We ran binary-encounter-Bethe (BEB) theory on Hartree-Fock orbitals with an ωB97M-V threshold on gaseous Hf(MeCp)2Me(OMe) (name: methoxo(methyl)bis(methylcyclopentadienyl)hafnium) (remark: not checked against measurements; Hartree-Fock's electronic state may differ from DFT's) and found that its Maxwellian electron-impact ionization rate coefficient at T_e = 2 eV is 1.4e-15 m³/s, its Maxwellian electron-impact ionization rate coefficient at T_e = 3 eV is 9.3e-15 m³/s, its Maxwellian electron-impact ionization rate coefficient at T_e = 5 eV is 5.4e-14 m³/s and its Maxwellian electron-impact ionization rate coefficient at T_e = 10 eV is 2.6e-13 m³/s.

We ran rev-vdW-DF2 on the reaction Ir(C2H4)Cl2* → IrCl2* + C2H4* on Ir(111) (remark: this method missed its lab check) and found that its intrinsic activation energy of the surface step, from the adsorbed reactant is 0.44 eV.

When an O atom (of a hydroxyl; neighbours Zn at 2.02 Å (which has 4 O), Zn at 2.09 Å (5 O), In at 2.17 Å (6 O); H at 0.996 Å; 1.0 Å from the defect) at interstitial H (charge +1; as a hydroxyl; nearest metals Zn at 2.4 Å, In at 2.6 Å, Zn at 2.6 Å, Ga at 2.7 Å and In at 2.8 Å) in amorphous InGaZnO_x (In/Ga/Zn molar ratio 2/1/1) (1 eV broadening, energies calibrated against the measured ZnO peak) is calculated with r2SCAN with half a core hole (remark: such values missed their lab check; a learned potential made the glass; includes a lasting rearrangement of the glass), the oxygen K-edge XAS onset (0.25 Mb cross-section threshold) is 533.46 eV, the E_centroid (O K-edge XAS, 528–548 eV) is 540.29 eV, the position of the 1st of 3 absorption peaks at the O K edge is 535.7 eV, the position of the 2nd of 3 oxygen K-edge absorption peaks is 539.7 eV and the energy of the 3rd of 3 absorption maxima at the oxygen K edge is 541.8 eV.

When aq. H2O2 oxidation of SiH3-SnH3 (Si-Sn bond, SiGeSn cluster model) (3 additional explicit water molecules, 1 M etchant, stepwise oxidation) is calculated with ωB97M-V/C-PCM//B3LYP-D4 (remark: this method missed its lab check; the change with temperature is unreliable), the log10 of the per-bond transition state theory rate in s⁻¹ at 80 °C in 1 M etchant is -6.5.

When a Ga monovacancy (V_Ga) in zinc-blende GaP (net charge 0, spin state S = 3/2, defect symmetry ~Td) is calculated with HSE06, the total spin population on the Ga atoms is 0.25 electrons and the total spin population on the P atoms is 2.75 electrons.

We ran PBEsol ΔSCF on r2SCAN+rVV10 geometries on a surface C atom (bonded to 2 H and Si, and to C of the adsorbate; 0.3 Å below the adsorbate-free surface's top heavy atom) beside reacted CF2 (turned into CHF2 (with H from the slab, on C)) on silylated SiO2 (α-cristobalite, (101) face) with 2.4 –OSi(CH₃)₃ and 2.4 residual OH per nm² (adsorption density 0.61 nm⁻²) (remark: its lab check passed, but had no case like this; one of several forms of this termination; other products may be lower) and found that its C 1s binding energy (referenced to the vacuum level of the adsorbate-free surface, calibrated to one measured line) is 289.73 eV.

When N on O's site in amorphous In-Zn oxide (In:Zn = 1:2) (at an O site originally bonded to Zn at 2.02 Å, Zn at 2.04 Å, In at 2.09 Å, In at 2.16 Å) is calculated with HISS (remark: a learned potential made the glass; not checked against measurements, and a related check on crystals missed; one site in one model), the transition level ε(+/-) measured down from the CBM is 0.83 eV and the transition level ε(+/-) measured from the VBM is 2.11 eV.

We ran ωB97M-V/SMD//B3LYP-D4 on the third intermediate in the aqueous cleavage of the Si-N bond of Si(NHSiH3)2F-NHSiH3 (a cluster model of silicon nitride) by HF with acetic acid (3 further explicit waters, etchant at 1 mol/L, its parts already together, associative path; at this point: adduct) and found that its Wiberg bond order between the central Si and the leaving N is 0.51, its IAO charge on the central Si atom is 1.83 e and its q_IAO(leaving N) is -0.94 e.